Computed values

DFT-LDA predicts that SrCu2O2 (space group I4_1/amd) (+1.5% uniaxial strain along [110]) has a calculated bandgap of 1.7 eV. In the lab, SrCu2O2 (I41/amd) shows a band gap of 3.2 eV (p-type).
rVV10 gives C4H5N2O3P (space group P2_1/c) (at 4 GPa) a calculated bandgap of 2.3 eV.
PET-MAD-S 1.6 (machine-learned potential) predicts that Sn5SiC4 (space group Cm) (remark: without LO-TO splitting) has a highest optical phonon frequency at Γ of 1167 cm⁻¹.
MACE-MPA-0 (machine-learned potential) predicts that InAu2Sb (space group P-1) has a modulus of rigidity (Hill average) of 14.36 GPa, a VRH Young's modulus of 40.25 GPa, a max. Γ phonon freq. (computed cell) of 127.6 cm⁻¹, a relative energy vs. Pm ordering of 0.227 meV atom⁻¹, a νH of 0.401 and a longitudinal wave speed cL in a polycrystal of 2.749 km/s.
WC predicts that Fe9CoPt2 (space group C2/m) (remark: doubtful: it includes the strain energy of another functional's geometry) has a heat of formation of 0.0 eV per atom.
r²SCAN+D3(BJ) gives CuSF (space group C2/m) an avg. NN distance rNN of 1.946 Å and an average S-site bond length (first coordination sphere) of 1.990 Å.
PET-OMAD-S+D3(BJ) (machine-learned potential) gives KSrAs (space group P4/nmm) a modulus of rigidity (Hill average) of 7.42 GPa, a VRH Young's modulus of 19.85 GPa, a C11 of 37.22 GPa, a C12 of 4.51 GPa, a C13 of 16.66 GPa and a C33 of 34.17 GPa.
SevenNet-0 (machine-learned potential) gives Ca3In2O6 (space group I4/mmm) a heat of formation of -2.2 eV per atom.
r²SCAN0 predicts that CaWSe4 (space group P2/c) has a calculated minimum direct band gap of 1.754 eV.
EAM (force field) gives L10 AuCu (-4.5% biaxial strain in the (100) plane) a strain energy of 45.05 meV atom⁻¹ and a mean in-plane stress (negative in compression) of -8.906 GPa.
mBJ predicts that Cd2Sn2AsSb3 (space group C2) (-0.75% biaxial strain in the (100) plane) (remark: doubtful: the gap is so narrow that the bands may be crossed or inverted) has a calculated bandgap of 0.1 eV.
r2SCAN meta-GGA gives FeSe2I (space group C2/m) a net magnetization of 0.0 Bohr magnetons per atom.
HSE06 hybrid DFT predicts that VNb2Cr2N5 (space group Imm2) has a net magnetization of 0.6 Bohr magnetons per atom.
MACE-MPA-0 (machine-learned potential) predicts that Ga6N2P3As (space group P3m1) has an incompressibility of 79 GPa.
HSE06 hybrid DFT gives CdAl2O4 (cadmium aluminate) (space group Imma) a θD from elastic constants of 638.0 K.
r²SCAN+rVV10 predicts that RhNi4 (space group I4/mmm) has a density of states within about 0.2 eV of the Fermi energy of 1.114 states/eV per atom, a spin polarization around the Fermi energy of -69.48 %, a maximum local spin moment of 0.870 Bohr magnetons and a M_orb for the most magnetic atomic species of 0.058 Bohr magnetons.